[DFT (r2SCAN)] niobium cobalt carbide (Nb3Co3C) (space group Fd-3m), (111) face: surface energy = 2.40 J/m2
[DFT (r2SCAN)] PuPd2Si2 (space group I4/mmm), (103) surface: work function = 4.00 eV
[DFT (r2SCAN)] tantalum vanadium carbide (TaV2C) (space group Cmcm): volume = 12.6 Å³/atom
[hybrid DFT (HSE06)] bismuth aluminum oxide (Bi3Al5O12) (space group Ia-3d) (remark: with spin-orbit coupling): energy above competing phases = 84 meV/atom